Calculated properties

Crystal  System  Functional  Remark  Result
3-atom Rh cluster on the bare, p(2×2)-reconstructed Ge(100) surface with buckled dimers  lowest form found, including any reaction with the surface  rev-vdW-DF2  the same calculation in r2SCAN+rVV10 missed its lab check; an atom lies within the surface; the lowest form lies wholly beneath the top layer; it reacts with the surface, and a lower structure may well be missing  binding energy per atom against isolated adatoms (positive if bound) -0.17 eV; energy per atom relative to the bulk metal -0.25 eV
Nb_4 on clean β-Mo2N(001)  lowest form found, unreacted with the surface  r²SCAN+rVV10  this method missed its lab check; the slab's magnetism may be an artefact  binding energy per atom against isolated adatoms (positive if bound) 0.83 eV; energy per atom relative to the bulk metal 0.84 eV; binding energy per atom against free atoms (positive if bound) 5.92 eV